Computed values

Ge2Bi2Se5(010) surface [Cm, no. 8], 11.5 Å thick by HSE06 hybrid DFT => calculated energy gap 1.4 eV
ScNbCo2 [P4/mmm], (110) surface, 8.6 Å film by PBEsol+DMFT => calculated energy gap 0.0 eV
Ir8Rh2Co(100) surface [C2/m, no. 12], 13.2 Å thick by HSE06 hybrid DFT => calculated energy gap 0.0 eV
ScTl5S4 [C2/m, no. 12] by HSE06 hybrid DFT => calculated energy gap 0.8 eV
Pd5Au(100) surface [C2/m, no. 12], 6.8 Å thick by HSE12 => calculated energy gap 0.0 eV
NiAuIn4 [P4/mmm], (101) surface, 7.3 Å film by HSE12 => calculated energy gap 0.0 eV
Sc4AsSe3 [Cmmm, no. 65] by DFT-LDA => calculated energy gap 0.0 eV
LaBiO2Br2 [P4mm, no. 99] by GW (G0W0@r2SCAN) => calculated energy gap 3.3 eV